Computed values

Crystal & Space group & Case & Theory & H–Nb bond length at the defect [angstrom] \\
\hline
monoclinic zirconia & P21/c, monoclinic & niobium-hydrogen pair (Nb_Zr–H_i), C1 geometry, q = 0 & HSE06 at r2SCAN's lattice & 1.695 \\